HISS predicts that a Co dopant on a Hf site in tetragonal HfSiO4 (I41/amd) (total spin moment of 5 μB in the 0 charge state and 4 μB in the -1 charge state) has an offset ΔQ of the potential energy curve minima for charge states 0 and -1 of 2.92 amu^½ Å and a maximum displacement of any atom between the q = 0 and q = -1 geometries of 0.16 Å.